{"compound": "AuCuNi₈", "space_group": "C2/m", "method": "DFT (PBEsol)", "remark": "doubtful: it relaxed to a cell whose proportions differ from the given one's by over 8%", "energy of mixing from Ni4Cu and Ni4Au in the Immm structure [meV/atom]": 0.121, "Poisson's ratio (Hill average)": 0.326, "longitudinal speed of sound in a polycrystal [km/s]": 5.487, "transverse speed of sound in a polycrystal [km/s]": 2.788, "elastic Debye temperature [K]": 416.1}